First-principles data

r2SCAN molecular dynamics run on TiN (100) (bare starting surface, added fluorine coverage 8.4 nm⁻²), recoil ejection of TiF from the surface, one run with TiF recoiling as a unit at an initial 10.97 eV along the outward normal, bound to the surface by 5 Ti–N bonds, its Ti starting 1.77 Å below the uppermost atom, 0.71 nm² supercell at 0 K finished: net spin moment inside the atomic spheres of the TiF at 85.65 fs = 1.70 μ_B, net spin moment inside the atomic spheres of the TiF at 102.09 fs = 1.74 μ_B, net spin moment inside the atomic spheres of the TiF at 121.74 fs = 1.84 μ_B, net spin moment inside the atomic spheres of the TiF at 144.2 fs = 1.89 μ_B, net spin moment inside the atomic spheres of the TiF at 169.46 fs = 1.89 μ_B